Simulation summary

According to r2SCAN + Kubo-Greenwood on PBEsol geometries, a random distribution of Cu on the Co sublattice of CoSi<sub>2</sub> (space group Fm-3m) (c = 2.9/100 per lattice site, or 9% relative to Co sites only, static ions, directional average) (remark: the extrapolation to zero broadening is over 20% unsure) has a residual resistivity of 4.8 μΩ cm and a residual resistivity per defect concentration of 1.7 μΩ cm per % of sites.
At the RPBE level, F at the Ir/TaN coincidence phase boundary, (111) plane of Ir against the N-terminated (0001) plane of WC-type TaN (interfacial solute density of one atom per 1.02 nm², 16:13 surface cells in coincidence at 13.9°, TaN side strained by 2.7% and 2.7%) (remark: not checked against measurements; an idealized interface, with no sites tried inside the TaN) shows a segregation energy from a substitutional site in bulk Ir (negative if bound) (most stable site) of -3.43 eV.
According to LAK on r2SCAN geometries, CdTe (space group F-43m) doped with 4.5×10²⁰ cm⁻³ Sb occupying 3.12% of the Te sublattice (neutral dopants in a periodic supercell, lattice constants fixed at the undoped r2SCAN+rVV10 values, without SOC) (remark: not checked against measurements) has a shift on doping of the lowest level into which the valence band edge splits of -0.332 eV, a spectral weight of the lowest level into which the valence band edge splits of 18 %, a shift on doping of the second-lowest level into which the valence band edge splits of 0.155 eV and a spectral weight of the second-lowest level into which the valence band edge splits of 81 %.
At the DFT (r2SCAN) level, an O atom (bonded to 2 Ga and 1 Zn; 3.12 Å from the defect) at interstitial H (charge -1; as H on metal; nearest metals Zn at 1.7 Å, Ga at 1.7 Å, Zn at 2.6 Å, Ga at 3.2 Å and In at 3.3 Å) in amorphous multicomponent oxide with In, Ga and Zn cations in a mole ratio of 1:1:2 (remark: such values missed their lab check; a learned potential made the glass; usually not the lowest form at this charge; includes a lasting rearrangement of the glass; the sign means little, as η is near 1) shows a quadrupole coupling C_Q of ¹⁷O of -3.03 MHz and a field-gradient asymmetry η of 0.99.
At the DFT (r2SCAN) level, a 3C-SiC crystal (F-43m) with 1.5×10²¹ oxygen atoms per cubic centimeter incorporated on 3.12% of its carbon sites (regular array of uncharged dopant atoms, r2SCAN-optimized cell of the undoped host, site point group 3m, spin-orbit effects omitted) (remark: not checked against measurements; another form is close in energy, and other methods may prefer it) shows a shift of the valence band edge on doping (aligned at the host's cores) of -0.129 eV, a spectral weight kept by the valence band edge of 95 %, a share of the valence band edge on O of 0.8 %, a shift of the conduction band edge on doping (aligned at the host's cores) of -0.122 eV, a spectral weight kept by the conduction band edge of 96 % and a share of the conduction band edge on O of 1.5 %.
At the r2SCAN+rVV10 level, the band of the umbrella of SiH3 bonded to Si (2 modes per cell) at the reacting site after the step Si2H6(g) → SiH3* + SiH3* (at the two atoms of one dimer (bare Si and bare Si)) on otherwise H-covered Si0.75Ge0.25(001)-2×1 (2.4 nm² cell) (remark: the product may have lower forms) shows a harmonic wavenumber (intensity-weighted mean) of 857 cm-1 and a harmonic wavenumber with D in place of H of 638 cm-1.
According to DFT (r2SCAN), a single layer of SnS-type SnGeSSe with Ge and S in the upper sublayer and Sn and Se in the lower sublayer (in a form with the cell's two metals shifted opposite ways, on the polar form's lattice) (remark: not checked against measurements) has an energy relative to the polar form of 162.83 meV per 4-atom cell.
According to r2SCAN on r2SCAN+rVV10 geometries, the reaction Si-O + HCl → Si-Cl + H-O of one molecule with one Si-O bond in a-SiOₓ (x = 1.75, Si<sub>40</sub>O<sub>70</sub> model) (one representative site, d(Si–O) = 1.62 Å, ∠Si–O–Si = 127°, attacked Si bound to 4 O, leaving O to 2 Si) (remark: the same calculation in r2SCAN+rVV10 missed its lab check on reaction energies; the glass is a bond-switching model) has a reaction energy (from the free gas and the empty glass, negative if favourable) of 1.44 eV.
According to r2SCAN on r2SCAN+rVV10 geometries, reacted SiBr4 (split into Br2Si (on Ir and O) and 2 × Br (on Ir)) on 0.25 ML O(fcc)/Ir(111)-(2×2) (surface coverage 0.98 nm⁻²) (remark: other products may be lower) has a work function with the adsorbate of 5.48 eV.
At the RPBE ΔSCF on r2SCAN+rVV10 geometries level, an N atom (bonded to 2 C and Al, and to Ru of the surface; one of 2 alike) of intact adsorbed Al(NMe2)3 on Ru(0001), with a full layer of H in fcc hollows (coverage 0.99 per nm²) (remark: its lab check passed, but had no case like this; a bond of the surface opens) shows a core-level N 1s binding energy (from the Fermi level, calibrated to one measured line) of 397.77 eV.
At the DD-PBE0 on HSE06 geometries level, a N-on-O substitution paired with a Na-on-Mg substitution (N<sub>O</sub>–Na<sub>Mg</sub>) in MgO (charge +3, spin 1/2, about C1 symmetry, nucleus: Mg with 5 O at 1.87 to 2.47 Å and 1 N at 1.96 Å, 1.96 Å from the atom with the most spin) (remark: the isotropic part lacks core polarization) shows an isotropic ²⁵Mg hyperfine coupling a of -6.54 MHz and an axial ²⁵Mg hyperfine coupling b (A∥ = a + 2b) of -1.61 MHz.
At the r2SCAN+rVV10 level, MoS<sub>2</sub> (space group P6<sub>3</sub>/mmc) (2H, uniaxial tensile stress along [10-10]) shows a shortest Mo-S distance (among the unstrained crystal's neighbours, at the highest stress) of 2.39 Å and a longest Mo-S distance (among the unstrained crystal's neighbours, at the highest stress) of 2.75 Å.